[r2SCAN+rVV10] Sr-doped ferroelectric HfO2 (Pca21, 6.25% cation substitution, 3.12% of O sites vacant for charge compensation) with dopants filling adjacent (001) cation planes one after another, zero stress, Hf30Sr2O62 supercell, homogeneous switching via Pbcm with O atoms crossing the cation planes: mean anion–cation relative displacement = 0.641 angstrom, path-averaged Z* per anion = -2.02 e
[HSE06 (partly with r2SCAN force constants) + T-matrix and Boltzmann transport] rhombohedral IGZO (ZnInGaO4) (space group R3m), Nb_In, modeled as ordered, q = +2 defects at 1E20/cm³, no phonon scattering by electrons or holes (remark: the same calculation in r2SCAN missed its lab check on dopants that give free carriers; the defect's scattering is probably a little low; the change in the bonds probably reaches beyond the atoms calculated; the real, disordered material conducts heat much less well): mean inverse phonon lifetime at 1 THz from defect-induced force-constant changes alone = 0.40 ns⁻¹, mean inverse phonon lifetime at 1.5 THz from defect-induced force-constant changes alone = 3.3 ns⁻¹, mean inverse phonon lifetime at 2 THz from defect-induced force-constant changes alone = 62 ns⁻¹
[r2SCAN+rVV10] F-terminated α-Al2O3(0001) (10.2 F/nm²), ligand transfer F* + SiHCl(CH3)2 → H* + SiFCl(CH3)2, which hands H to a top Al atom (originally bonded to 2 O and 2 F), 1.37 nm² surface cell (remark: the starting site has a lower form): TS Bader partial charge on the reacting Al atom = 2.57 e, TS Bader partial charge on the reacting F atom = -0.90 e, TS Bader partial charge on the reacting Si atom = 2.95 e, TS Bader partial charge on the reacting H atom = -0.75 e
[GGA-PBEsol] Si2N2O (space group Cmc21), sinoite structure, axes c < b < a, in shear on (001) along [010], other stresses relaxed (remark: the same calculation in r2SCAN missed its lab check): ideal shear strength (first maximum of the true stress) = 21.0 GPa
[HSE06-D3(BJ)//r2SCAN+rVV10] otherwise clean (110)-oriented GaSb surface, reaction AsH2* + H* → AsH* + H2(g) (elimination from an adsorbed fragment; the group's H leaves with the other site's H) at two bonded surface atoms (Ga-AsH2 and Sb-H), 1.58 nm² surface cell (remark: not checked against measurements; the path's product lies well above the lowest): ΔE_rxn (separated products) = 0.56 eV, reaction energy, final state = products on the surface before desorption = 0.49 eV, energy cost of desorbing the gaseous product from the surface = 0.07 eV
[r²SCAN] an N vacancy near the interface of pseudomorphic Al0.25Ga0.75N on GaN(0001), 6.0 Å into the Al0.25Ga0.75N from interface 1, the Ga face, (0001), of GaN against Al0.25Ga0.75N, total charge +2, reaction: H in the N vacancy → the vacancy + H on a nearby anion (remark: one path at one site in one model; not checked against measurements): activation barrier in the forward direction = 2.16 eV, reverse reaction barrier = 0.72 eV, reaction energy, ΔE = 1.44 eV
[LAK on r2SCAN geometries] amorphous In-Ga-Zn-O (In:Ga:Zn = 1:2:1), O atom (bonded to 2 In and 2 Ga; 2.86 Å from the defect) at an O vacancy holding one H (charge -1; as H on metal; the missing O was bonded to 1 In and 2 Ga; nearest metals Ga at 1.9 Å, In at 2.0 Å, Ga at 2.5 Å, Zn at 2.7 Å and In at 3.1 Å) (remark: such values missed their lab check; a learned potential made the glass; metals trap two of the electrons, and in HSE06 such forms are almost never as stable as charge +1; includes a lasting rearrangement of the glass): nuclear quadrupole coupling constant C_Q of ¹⁷O = -2.16 MHz
[harmonic transition-state theory on optB88-vdW//rev-vdW-DF2] MoCl5* dissociation to MoCl4* + Cl* on B/Mo(321) with 16.2 B atoms/nm², surface cell area 1.11 nm² (remark: the same calculation in rev-vdW-DF2 missed its lab check on clean surfaces' barriers; the search may have missed a lower arrangement of the layer; may be too fast, as any rise to the separated fragments isn't counted): log10 of the reactive sticking coefficient at 300 °C = 0.0